DFT results

[SevenNet-0 (machine-learned potential)] Sc2Ag3 in I4/mmm: volume = 19.8 Å³/atom
[DFT (PBEsol)] hexagonal CsMgCl3 in P63/mmc: volume = 27.6 Å³/atom